DFT results

Ti3Se2S4 in C2/m (at 2 GPa) was studied in HISS (remark: doubtful), where its computed VBM–CBM gap equals 0.6 eV. SnGeSSe3 in Pm, #6 was studied in rVV10, where its computed VBM–CBM gap equals 0.0 eV. Within PBEsol, Mo4B2SnGe in P-6m2, #187 is found to have a computed VBM–CBM gap of 0.0 eV. BeHg3SeTe3 in Pmm2, #25 was studied in ωB97X, where its computed VBM–CBM gap equals 4.5 eV. gold bismuth sulfide (AuBiS2) in R-3m, #166 ((0001) in-plane biaxial strain of +1.5%, no out-of-plane cell relaxation) was studied in HSE06, where its computed VBM–CBM gap equals 1.2 eV. Within HSE06, Cs2SbOCl5 in I4mm, #107 is found to have a computed VBM–CBM gap of 2.9 eV. Ca2BaSeO6 in R-3, #148 (biaxially strained by +2% in the (0001) plane) was studied in r²SCAN+D4, where its computed VBM–CBM gap equals 3.0 eV. W3Al4 in I4/mmm (on the lattice of W3Si4) was studied in HSE06, where its computed VBM–CBM gap equals 0.0 eV. W2SiP in P4mm, #99 was studied in HSE06, where its computed VBM–CBM gap equals 0.0 eV. Within HSE06, rubidium cadmium fluoride (Rb2CdF4) in I4/mmm, #139 (biaxially strained by +1.6% in the (001) plane) is found to have a computed VBM–CBM gap of 6.0 eV. Within r2SCAN, intermetallic ZrV5Au2 in P-4m2, #115 is found to have a computed VBM–CBM gap of 0.0 eV. cesium gold copper arsenide (Cs4AuCuAs2) in C2/m, #12 (uniaxial strain ∥ [100]: +1.5%) was studied in r²SCAN+rVV10, where its computed VBM–CBM gap equals 1.0 eV. In3Ga2AsBi4 in Imm2, #44 was studied in HSE06, where its computed VBM–CBM gap equals 0.0 eV. intermetallic TiNb5In2 in I4/mmm, #139 was studied in mBEEF, where its computed VBM–CBM gap equals 0.0 eV. Within PBEsol, titanium molybdenum nitride (TiMo2N) in P4/nmm, #129 is found to have a computed VBM–CBM gap of 0.0 eV. Within HSE12, CuNi3In4 in Im-3m is found to have a computed VBM–CBM gap of 0.0 eV. Within DD-r²SCANH, Na2CsRbSeS in Imm2, #44 is found to have a computed VBM–CBM gap of 4.3 eV. Within vdW-DF, HfZrCu4 in F-43m is found to have a computed VBM–CBM gap of 0.0 eV. Within HSE06, SnSb2S2Te2 in R3m, #160 is found to have a computed VBM–CBM gap of 0.2 eV. AlNbO4 in Cmmm was studied in HSE06, where its computed VBM–CBM gap equals 3.1 eV. Within HISS, Pt2Cu2AsPS4 in Cm (remark: doubtful) is found to have a computed VBM–CBM gap of 1.1 eV. Within PBE0, sodium aluminum phosphide (Na3AlP2) in Ibam, #72 is found to have a computed VBM–CBM gap of 2.8 eV. intermetallic Ti3Pd5 in P4/mmm, #123 ((110) in-plane biaxial strain of +1.6%, no out-of-plane cell relaxation) was studied in HSE12s, where its computed VBM–CBM gap equals 0.0 eV. strontium palladium oxide (SrPdO3) in P63mc, #186 was studied in HSE06, where its computed VBM–CBM gap equals 3.4 eV. gold aluminum selenide (AuAlSe2) in P-4m2, #115 was studied in HSEsol+SOC, where its computed VBM–CBM gap equals 0.6 eV. Within DD-PBE0, RbCdBiI6 in P312 is found to have a computed VBM–CBM gap of 4.2 eV. tin silicide (Sn2Si3) in Cm, #8 was studied in HSE12s, where its computed VBM–CBM gap equals 0.3 eV. Within r2SCAN, rubidium potassium gold arsenide (RbKAuAs) in P21/m, #11 (biaxially strained by -1.5% in the (010) plane) is found to have a computed VBM–CBM gap of 1.2 eV. Zn2Pb2SSe3 in Pm, #6 was studied in Hartree-Fock, where its computed VBM–CBM gap equals 5.3 eV. Within GW (G0W0 from r²SCAN), cesium thallium indium bromide (Cs2TlInBr4) in P2/m, #10 is found to have a computed VBM–CBM gap of 4.4 eV. Hf3Zr5S4 in Cm was studied in r2SCAN, where its computed VBM–CBM gap equals 0.0 eV. magnesium telluride (MgTe) in Fm-3m, #225 was studied in vdW-DF3-opt1, where its computed VBM–CBM gap equals 0.4 eV. As measured, MgTe (zincblende, F-43m) has a band gap of 3.4 eV (direct, low temperature).